Calculated properties

(100)-oriented Cl4Sr surface (P-1), 15.3 Å thick layer
functional: PBEsol+D3(BJ)
remark: doubtful: it includes the strain energy of another functional's geometry
γ_surf: 0.3 J/m²

PdV2 (P4/nmm)
functional: DFT (LDA)
remark: doubtful: it includes the strain energy of another functional's geometry
enthalpy of formation: -0.2 eV/atom

D88 pentatitanium trisilicide, silver replacing titanium (8-fold site), site fraction 1/30
functional: HISS
electronic density of states near the Fermi level (within about 0.4 eV): 0.400 states/eV per atom

AgIn2 (Fm-3m), neutral oxygen interstitial defect, 24-site supercell
functional: DFT (LDA)
electronic density of states near the Fermi level (within about 0.4 eV): 0.355 states/eV per atom

BaMg2NO8P (P3)
functional: DFT-PBEsol
remark: doubtful
hole conductivity effective mass (directional harmonic mean): 4.327 m0

CdCl6KSb (P312), neutral hydrogen interstitial defect, 27-site supercell
functional: MS2
total spin magnetic moment of the cell: 1 μ_B
largest atomic spin magnetic moment: 0.377 μ_B

famatinite (Cu3S4Sb)
functional: BEEF-vdW
electronic density of states near the Fermi level (within about 0.4 eV): 0.294 states/eV per atom

CsNiF3 (R3m), Co substituting for Ni (site 1 of 2), 1 in 6
functional: DFT-HSE06
substitutional energy: -0.1 eV

Hf2SeTe5Zr (P3m1), niobium replacing hafnium (next to 6 Te), site fraction 1/8
functional: r2SCAN+D3(BJ)
substitutional energy: 1.7 eV

Ge3In2N8Zn3 (Cmm2), neutral indium vacancy (site 1 of 2), 32-site supercell
functional: DFT-r2SCAN
remark: doubtful: the cell, or its vacuum, may be too small for this result
average outward displacement of the defect's nearest neighbors: 0.415 Å
displacement d_max of the most displaced host atom: 0.877 Å

(100)-oriented AsIn5P2Sb2 surface (Imm2), 8.7 Å thick layer
functional: DFT-PBEsol
E_vac − E_CBM: 3.9 eV

ordered Hf0.5Ti0.5Ni, (11-20) film, ≈8-Å-thick layer with the outermost Ni substituted by Pt, indices in the ordered crystal's lattice basis
functional: DFT-HSE06
electronic density of states near the Fermi level (within about 0.2 eV): 0.478 states/eV per atom

La3FeGa3Ge2 (P-62m), (10-10) surface, 12.3 Å film
functional: DFT-HSE06
calculated electronic band gap: 0.0 eV

Zr2FeSi2 (P4/mbm)
functional: DFT (LDA)
calculated electronic band gap: 0.0 eV

C6Ta5Zr (P2/m)
functional: DFT-r2SCAN
a-axis lattice constant: 4.507 Å
unit-cell parameter b: 4.507 Å
c: 7.111 Å

Pb7S5SeTe (Imm2)
functional: DFT-HSE06
remark: doubtful: it includes the strain energy of another functional's geometry
enthalpy of formation: -0.5 eV/atom

ordered In0.5Ga0.5P (P4/mmm)
functional: BEEF-vdW
cell volume per atom: 20 Å^3/atom

(11-20)-oriented rubidium hexafluorohafnate surface (P-3m1), 9.1 Å thick layer
functional: DFT-r2SCAN
ionisation energy: 8.6 eV

(101)-oriented In3O2Y6 surface (I4/mmm), 9.1 Å thick layer
functional: MS1
remark: doubtful: it includes the strain energy of another functional's geometry
γ_surf: 1.0 J/m²

In2O3 (Pbcn), (010) surface, 11.1 Å film
functional: DFT-r2SCAN
ionisation energy: 6.6 eV
lab value: In2O3 (Ia-3): ionisation energy = 8.15 eV

CoNb4Ru5 (C2/m)
functional: DFT (LDA)
electronic density of states near the Fermi level (within about 0.2 eV): 0.629 states/eV per atom

AlGa3N6Sc2 (Cmmm)
functional: TM
hole conductivity effective mass (directional harmonic mean): 0.372 m0

(101)-oriented AlPd2Pt surface (I4/mcm), 6.7 Å thick layer
functional: DFT-PBEsol
electronic density of states near the Fermi level (within about 0.2 eV): 0.673 states/eV per atom

GeSi5Sn6 (Pm), aluminum replacing silicon (site 3 of 5), site fraction 1/10
functional: DFT (LDA)
electronic density of states near the Fermi level (within about 0.4 eV): 0.173 states/eV per atom